| Crystal | Space group | System | Method | Remark | Enthalpy of formation [eV/atom] |
|---|---|---|---|---|---|
| AlAsSiS | No. 156 | - | r²SCAN+D4+SOC | - | -0.59 |
| indium aluminum selenide InAlSe2 | No. 15 | - | MACE-MPA-0 (machine-learned potential) | - | -0.69 |
| intermetallic SrRh2Bi2 | No. 11 | - | DFT-HSE06 | doubtful: it includes the strain energy of another functional's geometry | -0.57 |
| Al2Ga3As3PSb | No. 5 | - | DFT-r2SCAN | - | -0.45 |
| MgCu2SnSe4 | P-42m | - | DFT-r2SCAN | - | -0.61 |
| Mo2SSe2Te | Cm | - | DFT-PBEsol | doubtful: it includes the strain energy of another functional's geometry | -0.67 |
| PbLiNaK2O4 | No. 8 | - | DFT-HSE06 | - | -1.29 |
| intermetallic VNi2Ga | No. 139 | - | DFT-PBEsol | - | -0.32 |
| Sn4SSe7 | No. 8 | - | r²SCAN-L | doubtful: it includes the strain energy of another functional's geometry | -0.42 |
| Ca6LiNa2N3Te3 | No. 12 | - | DFT-HSE06 | - | -1.07 |
| barium yttrium oxide BaY2O4 | No. 227 | - | DFT-r2SCAN | - | -3.57 |
| indium aluminum sulfide InAlS3 | No. 12 | atomically thin sheet, layer number N = 1 | r²SCAN+D3(BJ) | - | -0.95 |